DFT results

r2SCAN predicts that Ca₂NaIO₆ (0 0 1) (P2₁/c) (Ca-terminated, with O beneath, from the bulk band edges) has an electron affinity of 1.11 eV.

r2SCAN predicts that Hf₄Ca₄O₁₁ (0 1 0) (Pm) (Ca₂O-terminated, with 2 O beneath, from the bulk band edges) has an electron affinity of 1.97 eV.

r2SCAN predicts that Ge₃O₄ (1 0 0) (Pbam) (GeO-terminated, with O beneath, from the bulk band edges) has an electron affinity of 3.89 eV.

HSE06 predicts that beta-CrK₂O₄ (1 0 0) (KO-terminated, with K beneath, from the bulk band edges) has an electron affinity of 2.15 eV.

r2SCAN gives the (001) surface of CaCuF4 (I4/mcm) (ending in half a plane of Cu over 2 F, from the bulk band edges) an electron affinity of 5.23 eV.

HSE06 predicts that ReLiO₄ (0 1 0) (P1̄) (O-terminated, with LiReO (out of Li₂ReO₂), a half-occupied layer of O and LiO₄ beneath, from the bulk band edges) has an electron affinity of 3.41 eV.

HSE06 gives ZnCd₂S₃ (1 0 0) (Imm2) (ZnCd2S3-terminated, with ZnCd2S3 beneath, from the bulk band edges) an electron affinity of 4.27 eV.

HSE06 gives SnGa₄O₈ (7 1 1̄) (C2/m) (SnGa4O8-terminated, with SnGa4O8 beneath, from the bulk band edges) an electron affinity of 4.90 eV.